- pyrochlore lanthanum stannate: Boltzmann equation in the hybrid HSE06 share of the lattice thermal conductivity that is tunnelling between modes at 300 K by the Boltzmann equation in HSE06 7.00 %, ratio of the best direction's lattice thermal conductivity to the worst's at 300 K by the Boltzmann equation in HSE06 1.00, lattice thermal conductivity in its worst direction at 300 K by the Boltzmann equation in HSE06 6.53 W/(m K), mean width of the phonons, as a share of their frequency, at 300 K by the Boltzmann equation in HSE06 2.30 %, mean lattice thermal conductivity in HSE06 at 300 K 6.53 W/(m K)